Calculated properties

According to RPBE on rescaled r2SCAN geometries, a free-standing (111) slab, 0.88 nm thick, of elemental rhodium (Rh) (Fm-3m) (4 monolayers, 300 K, transport along [1-21]) (remark: not checked against measurements) has a width-normalized ballistic conductance at ΔEF = -0.2 eV of 21.9 G₀/nm, a width-normalized ballistic conductance at ΔEF = -0.1 eV of 21.4 G₀/nm, a width-normalized ballistic conductance at ΔEF = +0.1 eV of 19.5 G₀/nm and a width-normalized ballistic conductance at ΔEF = +0.2 eV of 19.5 G₀/nm. According to DFT (r2SCAN), an O atom (bonded to 4 Zn; 2.89 Å from the defect) at an O vacancy holding one H (charge -1; as H on metal; the missing O was bonded to 4 Zn; nearest metals Zn at 1.7 Å, Zn at 2.1 Å, Zn at 2.2 Å, Zn at 2.7 Å and Ga at 3.1 Å) in a-Ga-Zn-O (cation ratio Ga:Zn = 1:5) (remark: not checked against measurements; a learned potential made the glass; it may ionize in a larger cell; metals trap two of the electrons, and in HSE06 such forms are almost never as stable as charge +1; without the cell's charged background, about 0.2 eV higher per unit of positive charge; with the core hole its sign may differ) has an initial-state contribution to the O 1s binding energy shift from the average over O atoms in the defect-free film of 0.02 eV and an initial-state ΔBE(O 1s) vs. the same atom without the defect of -0.04 eV. At the DD-RSH-CAM level, nitrogen-site boron in anosovite-type tritantalum pentanitride (Wyckoff 4c, CN = 4 (Ta), d_avg = 2.14 Å) (remark: an unsure finite-size correction) shows a transition level ε(5+/6+) measured from the VBM of 1.35 eV and a transition level ε(5+/6+) measured down from the CBM of 0.95 eV. According to transition-state theory on optB88-vdW//r2SCAN+rVV10, tetrakis(dimethylamido)hafnium adsorbed on a full inhibitor layer of 1,3-diisopropylimidazol-2-ylidene (bound by IiPr + H* → C9H17N2*; 0.7 per nm²) on amorphous SiO2 surface with an OH density of 4.1 nm⁻² (simulation cell cross-section 1.45 nm²) (remark: not checked against measurements; one patch of a glass that a learned potential made; the slab has a lower form; with estimated vibrations) has an Arrhenius activation energy of molecular desorption at 250 °C of 1.50 eV, a log10 of the rate constant for non-dissociative desorption in s⁻¹ at 150 °C of 4.5, a log10 of the rate constant for non-dissociative desorption in s⁻¹ at 250 °C of 7.9 and a log10 of the rate constant for non-dissociative desorption in s⁻¹ at 350 °C of 10.2. According to RPBE, Re substituting for Mo at the Σ9 (114)[1-10] symmetric tilt grain boundary in bcc Mo (1 Re atom per 0.21 nm² of GB, loaded normal to the GB at 0 K, lateral dimensions fixed, 36-site bicrystal, minimum width 4.5 Å, GB spacing 14 Å, strain relative to the clean bicrystal length, tension positive) (remark: not fully relaxed) has a normal stress at 14.25% strain of 18.9 GPa and a normal stress at 15% strain of 16.5 GPa. According to PBE0-D3(BJ)//ωB97X-D3(BJ), the gas-phase dissociative ionization e⁻ + GeCl2(C2H4) → GeCl(C2H4) + Cl⁺ + 2 e⁻ (remark: not checked against measurements) has a thermochemical onset at 0 K of 16.52 eV. At the RPBE//r2SCAN+rVV10 level, the ligand transfer F* + AlCl(CH3)2 → CH3* + AlFCl(CH3), which hands CH3 to a top Ga atom (originally bonded to 3 F and 2 O; already with 1 CH3 in place of as many F) on F-terminated β-Ga2O3(010) (11.6 F/nm²) (1.37 nm^2 surface supercell) (remark: not checked against measurements; the surface is metastable, as it has a lower form) shows a pre-reaction adsorption energy, negative for a bound state of -0.24 eV and a ΔE from separated reactants to adsorbed products, prior to desorption of 0.53 eV. According to scalar-relativistic CCSD(T), an isolated pair of neutral Sr and Y atoms (lowest electronic state found, head-on collision, by centre-of-mass energy) (remark: not checked against measurements; less sure, as one determinant describes the pair poorly) has a r_min(E = 1 eV) of 2.689 Å, a r_min(E = 3 eV) of 2.291 Å and a r_min(E = 10 eV) of 1.861 Å. According to PBEsol on r2SCAN geometries, the Ru vacancy at the antiphase boundary on (110) in ruthenium monoaluminide (RuAl) (Pm-3m) (fault vector 1/2[1-11], slid laterally off the ideal configuration) (remark: not checked against measurements) has a segregation energy at the site closest to the fault plane (negative = bound) of 0.471 eV and a ΔE_seg (most favorable site near the fault, negative = segregation favored) of -0.045 eV. At the HSE06 on r2SCAN geometries level, an O atom (bonded to 2 In and 1 Ga at 1.81 to 2.14 Å) in amorphous In-Ga-Zn oxide (In:Ga:Zn = 3:1:2) (defect-free, quenched sample 1) (remark: such values missed their lab check; a learned potential made the glass) shows a ¹⁷O quadrupole coupling constant (C_Q) of 5.06 MHz. At the r2SCAN with semicore states level, an In atom (bonded to 5 O at 2.04 to 2.37 Å) in a-In–Ga–Zn–O with cation ratio In:Ga:Zn = 2:1:2 (defect-free, melt-quenched sample 4) (remark: such values missed their lab check, which had only other elements; a learned potential made the glass) shows a ¹¹⁵In quadrupole coupling C_Q (eQV_zz/h) of -143 MHz. At the transition-state theory on optB88-vdW//r2SCAN+rVV10 level, tetrakis(dimethylamido)zirconium adsorbed on a full inhibitor layer of acetic acid (bound by AcOH → C2H3O2* + ½ H2; 5.6 per nm²), less one molecule per cell, on pristine (100) surface of TiN (simulation cell cross-section 1.78 nm²) (remark: not checked against measurements; its electronic state is in doubt; with estimated vibrations) shows an Arrhenius activation energy of molecular desorption at 250 °C of 1.31 eV, a log10 of the rate constant for non-dissociative desorption in s⁻¹ at 150 °C of 3.4, a log10 of the rate constant for non-dissociative desorption in s⁻¹ at 250 °C of 6.4 and a log10 of the rate constant for non-dissociative desorption in s⁻¹ at 350 °C of 8.4.